Calculated properties

Co2Al2SiGe (space group Imma, No. 74) was studied in PBEsol+SOC (remark: doubtful: it includes the strain energy of another functional's geometry), where its CoAlGe–CoAlSi mixing energy (P4/nmm endmembers as reference) equals 5.007 meV atom⁻¹.